Simulation summary

Ti$_6$Ru$_7$Al$_{16}$ (space group No. 225), neutral vacant Ru site ($\mathrm{Va_{Ru}}$) (site 2 of 2), 29-atom supercell, elemental reference states; TM (remark: doubtful: it includes the strain energy of another functional's geometry); formation enthalpy 2.14 eV
La$_5$Ru$_2$Au (space group No. 69), neutral Au-on-Ru antisite ($\mathrm{Au_{Ru}}$), periodic cell with 32 atoms; PBEsol; density of states within about 0.4 eV of the Fermi energy 0.980 states/eV per atom